According to rev-vdW-DF2//r2SCAN+rVV10, the reaction O-H* + Hf(NO3)4 → O-Hf(NO3)3* + HNO3 on Cu2O(100) with 5.6 bridging OH per nm² (a model of copper's native oxide) (1.43 nm² cell) (remark: r2SCAN+rVV10 missed its lab check on barriers) has an activation barrier (from the adsorbed state) of 0.46 eV and a transition-state energy (relative to the separated reactants) of -0.97 eV. According to scalar-relativistic ωB97M-V, an isolated Co⁰–Zn⁰ atom pair (lowest electronic state found, spin-unrestricted) (remark: unlike r2SCAN's) has a net number of unpaired spins (1.4 Å apart) of 1. According to PBEsol, the Σ99 (7 7 10)[1-10] symmetric tilt grain boundary in bcc Ta (remark: the same calculation in r2SCAN missed its lab check; may depend on the cell's size) has a grain boundary energy of 1.317 J/m². At the transition-state theory on rev-vdW-DF2//r2SCAN+rVV10 level, the reaction [C5H14NSi]* + Si2Cl6 → Cl* + [C5H14NSi]Si(SiCl3)Cl2* at a full inhibitor layer of (dimethylamino)trimethylsilane (bound by SiMe3(NMe2) → SiC5H14N* + ½ H2; 2.0 per nm²) on bare W(110) (1.48 nm² cell, gas at 10 Pa) (remark: not checked against measurements; an unconfirmed saddle; with estimated vibrations) shows a log10 of the rate constant of the reaction from the adsorbed state in s⁻¹ (400 °C) of 4.1. At the LAK with a full core hole on r2SCAN geometries level, an O atom (of a hydroxyl; neighbours Zn at 2.04 Å (which has 5 O), Ga at 2.17 Å (6 O), In at 2.32 Å (6 O); H at 0.986 Å; 0.99 Å from the defect) at interstitial H (charge +1; as a hydroxyl; nearest metals Zn at 2.2 Å, In at 2.6 Å, Ga at 2.7 Å, In at 2.8 Å and Ga at 2.9 Å) in amorphous InGaZnO4 (remark: such values missed their lab check; a learned potential made the glass) shows a shift of the onset of the O K-edge absorption (relative to the same atom without the defect) of 1.54 eV and a shift of the centroid of the O K-edge absorption (relative to the same atom without the defect) of 0.64 eV. According to CCSD(T)//ωB97X-D3(BJ), the NH2⁺ + Ge(NH2)3 + 2e⁻ fragmentation channel of gas-phase Ge(NH2)4 under electron impact (remark: not checked against measurements) has a thermochemical threshold energy at 0 K of 14.99 eV. At the rev-vdW-DF2 level, the band of the N-H stretch of hydrogen-bonded NH2 bonded to Mo and Si (one mode per cell) at the reacting site after the step Mo(CO)6 → Mo(CO)5* + CO on NH2/NH-terminated β-Si3N4(0001) (6.0 NH2 nm⁻², 6.0 NH nm⁻²) (1.5 nm² cell) (remark: the product may have lower forms) shows a mean length of the stretching bonds of 1.037 Å. According to r2SCAN+rVV10, a surface O atom (bonded to 3 Mo, and to Hf of the adsorbate; 0.1 Å above the adsorbate-free surface's top heavy atom; one of 2 alike) beside intact adsorbed HfF4 on Mo(110), with half a layer of O in threefold hollows (2×1) (coverage 0.89 per nm²) has a shortest bond length O-Mo of 2.04 Å, a longest bond length O-Mo of 2.15 Å and a bond length O-Hf (to the adsorbate) of 2.24 Å. According to scalar-relativistic r2SCAN, an isolated F⁰–Cd⁰ atom pair (lowest electronic state found, spin-unrestricted) has a net number of unpaired spins (1.1 Å apart) of 1, a net number of unpaired spins (1.2 Å apart) of 1, a net number of unpaired spins (1.3 Å apart) of 1, a net number of unpaired spins (1.4 Å apart) of 1, a net number of unpaired spins (1.5 Å apart) of 1 and a net number of unpaired spins (1.6 Å apart) of 1. At the r2SCAN+rVV10 level, a single Mo adatom on Ru(0001) with a quarter monolayer of Cl (remark: the slab's magnetism may be an artefact; the added element's arrangement is assumed) shows a distance to the nearest Ru atom (at its lowest site) of 2.28 Å, a height above the clean surface's outermost atom (at its lowest site) of -0.11 Å, a Bader charge (at its lowest site) of 1.04 e and a magnitude of its Hirshfeld spin moment (at its lowest site) of 0.00 μB. According to harmonic transition-state theory on RPBE//rev-vdW-DF2, the decomposition of surface-bound CH3C(CH2)NH2 to surface-bound CH3C(CH)NH2 and hydrogen adatom on Rh(111) has a log10 of the forward rate constant in s⁻¹ (200 °C) of 9.2, a log10 of the forward rate constant in s⁻¹ (300 °C) of 9.9, a log10 of the forward rate constant in s⁻¹ (400 °C) of 10.3, a log10 of the backward rate constant in s⁻¹ (300 °C, per site at unit coverages) of 7.7 and a log10 of the reaction probability per collision from the gas (300 °C) of -4.0. According to PBEsol ΔSCF on r2SCAN geometries, a S_Si center in zinc-blende SiGe (an ordered alloy, charge 0, atom: Si with 4 Ge at 2.39 to 2.41 Å, 3.9 Å from the defect) (remark: such values missed their lab check; one k-point can split like atoms by about 0.3 eV; the frozen core may make Si's shifts 10 to 20% too large) has a core-level Si 2p binding-energy shift (relative to the perfect crystal) of 0.08 eV. According to HSE06 ΔSCF on r2SCAN+rVV10 geometries, an O atom (in ClMoO2; bonded to Mo; accepting an H bond from N) of the adsorbed product of the step N-H* + MoO2Cl2 → N-MoO2Cl* + HCl on (10-10)-oriented GaN whose outermost Ga atoms each carry one NH2 and whose outermost N atoms each carry one H (coverage 1.01 per nm²) (remark: not checked against measurements; the product may have lower forms) has a core-level O 1s binding-energy shift (relative to O bonded to Mo in gaseous MoO2Cl2) of -4.13 eV. According to ωB97M-V//ωB97X-D3(BJ), the gas-phase reaction MoOF4 + Si(NH2)4 → MoO(NH2)F3 + SiF(NH2)3 (second reactant: a molecular model of an amino group; surface modeled: silicon nitride) has a Eckart tunneling factor at the highest transition state (100 °C) of 1, a Eckart tunneling factor at the highest transition state (200 °C) of 1, a Eckart tunneling factor at the highest transition state (300 °C) of 1 and a Eckart tunneling factor at the highest transition state (400 °C) of 1. At the ωB97M-V//ωB97X-D3(BJ) level, gas-phase negative ion formation via e⁻ + TaCl(OH) → Ta(OH)⁻ + Cl (remark: not checked against measurements; a ground state's spin is unsure) shows a thermochemical threshold energy at 0 K of 4.58 eV. At the r²SCAN level, the Mo-S pair (Mo on Cu's site and S on Cu's site) in Cu (space group Fm-3m, cubic) (108-site supercell) (remark: this method missed its lab check on indium's pairs in Cu and Ag; the interaction reaches far, so further shells and periodic images may matter) shows a binding energy (of the most stable configuration found, positive if they attract) of 0.311 eV. According to PBEsol on HSE06 geometries, a Ni_Ga center in monoclinic Ga2O3 (charge -1, spin 1, on the Ga site with 6 O at a mean 2.00 Å, about Cs symmetry, nucleus: Ga with 6 O at 1.90 to 2.12 Å, 3.02 Å from the atom with the most spin, mean of 2 alike) has a quadrupole coupling eQVzz/h of ⁶⁹Ga of -7.18 MHz and a net spin on the atom (in its Voronoi cell) of 0.000 electrons. According to HSE06, a near-interface O vacancy with incorporated F in the Si4O5N2/Si(001) stack (0.3 Å into the amorphous Si4O5N2 from interface 1) (remark: one site in one model; not checked against measurements) has a binding energy (positive if bound) relative to a free F atom (charge 0 before and after) of 4.40 eV, a binding energy (positive if bound) relative to a free F atom (Fermi level at mid-gap of Si) of 4.40 eV and a binding energy (positive if bound) relative to a free F atom (Fermi level at the CBM of Si) of 4.63 eV. At the B2GP-PLYP-D3(BJ)//ωB97X-D3(BJ) level, the gas-phase dissociative ionization e⁻ + Ta(NtBu)Cl → TaCl⁺ + NtBu + 2 e⁻ (remark: not checked against measurements) shows a thermochemical threshold energy at 0 K of 13.71 eV. At the optB88-vdW//rev-vdW-DF2 level, CH3CH2C* dissociation to CH3CHC* + H* over ε-TaN(10-11) with N termination (remark: not checked against measurements) shows a reaction energy (each species adsorbed separately) of -0.43 eV. At the r2SCAN + T-matrix and Boltzmann transport level, a vacancy on C's site in 3C-SiC (space group F-43m, cubic) (charge +2, no free-carrier scattering, 1e20 defects/cm³) (remark: this method missed its lab check on dopants that give free carriers; the defect's scattering is probably a little low; may not be converged in the phonon mesh; a lower structure may have been missed; this charge state may not be the stable one) shows a reduction of the lattice thermal conductivity at 300 K of 54 % and an added thermal resistivity at 300 K of 2.3 m K/kW. According to transition-state theory on r2SCAN+rVV10 (no better than guessing on published processes), the initial uptake of bis(ethylbenzene)molybdenum after the inhibitor aniline (100 Pa; a layer with a one-molecule gap in each cell wherever it stays) on adsorbate-free TiN(100) paired with non-crystalline Al2O3 bearing 7.2 OH per square nanometre (precursor at 10 Pa) (remark: this method missed its lab check on sticking probabilities; first steps on ideal surfaces, not a film's selectivity; one patch of a glass that a learned potential made; the slab has a lower form; this approach missed its lab check on selectivity; uptake on TiN(100) is rough) has a log10 of the uptake rate on TiN(100) over that on Al2O3 (150 °C) of -6.0. According to CCSD(T)//PBE0-D3(BJ), the gas-phase reaction [WCl5]2 → 2 WCl5 (remark: not checked against measurements; a ground state's spin is unsure; spin-orbit coupling is treated only roughly) has a dissociation enthalpy at 298 K of 77.2 kJ/mol. According to ωB97M-V//ωB97X-D3(BJ), the gas-phase dissociation InMe(OiPr)⁺ → InMe⁺ + OiPr (remark: not checked against measurements) has a dissociation energy at 0 K of 2.95 eV.